Formula; Space group; Functional; Average partial charge on carbon by Bader partitioning [e]; Average partial charge on hydrogen by Bader partitioning [e]; Average partial charge on oxygen by Bader partitioning [e]
triclinic C₆H₁₂O₂; P1̄, triclinic; r2SCAN+rVV10; 0.34; 0.03; -1.20